Calculated properties

DFT-HSE06 predicts that interstitial O in amorphous In-Ga-Zn oxide (In:Ga:Zn = 10:1:1) (at a site where it rests at charge 0 as a peroxide ion, with O bonded to In at 2.23 Å, In at 2.25 Å, and O bonded to Zn at 1.97 Å, In at 2.26 Å, In at 2.41 Å) (remark: a learned potential made the glass; not checked against measurements, and a related check on crystals missed; one site in one model) has an ε(−2/0) − Ev of 1.70 eV.
DD-r²SCAN gives a pair made of substitutional N and an interstitial O atom in alpha-Ge (in its lowest form at each charge) an acceptor ionization energy (−1/0) of 0.29 eV, a ∂(ε(0/-1) − E_VBM)/∂P of -4 meV/GPa and a rate of change with pressure of EC − ET for the (0/-1) level of 53 meV/GPa.
DD-RSH-CAM predicts that Ge on Ti's site in anatase TiO2 (space group I41/amd) has an ε(0/+1) − Ev of 1.42 eV and a donor ionization energy (0/+1) of 3.24 eV.
DFT-HSE06 gives N2 on Se's site in free-standing monolayer 2H-WSe2 (remark: the same atoms are lower as another defect; such values missed their lab check) an ε(0/+1) − Ev of 0.22 eV, a donor ionization energy (0/+1) of 1.85 eV and a (+1/0) transition level referenced to vacuum of -5.25 eV.
r²SCAN+rVV10 + SOC predicts that substrate-free 1L 2H-MoSe2 with one Ni adatom (remark: such values missed their lab check) has an ε(0/+1) − Ev of -0.13 eV, a donor ionization energy (0/+1) of 1.60 eV and a (+1/0) transition level referenced to vacuum of -5.62 eV.
r²SCAN with HSE06 band edges predicts that a Re substitutional on Ta in B-Ta2O5 (space group #15) (remark: spin-orbit coupling matters here, and is left out; less sure for a partly filled d or f shell; a charge may not be stable; the host's gap is unsure) has an ε(0/+1) − Ev of 2.80 eV, a donor ionization energy (0/+1) of 1.94 eV, an acceptor ionization energy (−1/0) of 3.04 eV, an Ec − ε(−1/0) of 1.70 eV, an ε(−2/−1) − Ev of 4.21 eV and an Ec − ε(−2/−1) of 0.53 eV.
DFT-HSE06 predicts that Rh on C's site in C (space group Fd-3m) (in its lowest form at each charge) (remark: the spin is unsure) has an acceptor ionization energy (−1/0) of 4.22 eV, a ∂(ε(0/-1) − E_VBM)/∂P of 4 meV/GPa and a rate of change with pressure of EC − ET for the (0/-1) level of 1 meV/GPa.
DFT-HSE06 gives substitutional defect Si_In in an unsupported InSe sheet one monolayer thick (remark: a shallow level, mostly set by the cell's size; depends on the cell's size; such values missed their lab check) an ε(0/+1) − Ev of 1.86 eV, a donor ionization energy (0/+1) of 0.41 eV and a (+1/0) transition level referenced to vacuum of -4.57 eV.
rev-vdW-DF2 predicts that substitutional vanadium (V_W) in free-standing ML 2H-WS2 at 4% tensile biaxial strain (remark: such values missed their lab check) has an acceptor ionization energy (−1/0) of 0.49 eV, an Ec − ε(−1/0) of 0.52 eV and a (0/-1) transition level referenced to vacuum of -5.25 eV.
DD-RSH-CAM gives a Cr substitutional on Al in rhombohedral AlF3 (remark: less sure for a partly filled d or f shell; the host's gap may be too wide; this method missed its lab check) an ε(0/+1) − Ev of 3.94 eV, a donor ionization energy (0/+1) of 11.58 eV, an acceptor ionization energy (−1/0) of 11.09 eV and an Ec − ε(−1/0) of 4.43 eV.
DFT-HSE06 predicts that the Te–vacancy pair in Si-I (net spin 2 μB at charge 0 and 1 μB at charge -1) (remark: the spin is unsure) has an acceptor ionization energy (−1/0) of 0.94 eV and an Ec − ε(−1/0) of 0.20 eV.
r²SCAN+rVV10 + SOC gives Nb on Zr's site in free-standing monolayer 1T-ZrSe2 (remark: such values missed their lab check) an ε(0/+1) − Ev of 0.21 eV, a donor ionization energy (0/+1) of 0.47 eV, a (+1/0) transition level referenced to vacuum of -5.62 eV, an acceptor ionization energy (−1/0) of 0.61 eV, an Ec − ε(−1/0) of 0.08 eV and a (0/-1) transition level referenced to vacuum of -5.22 eV.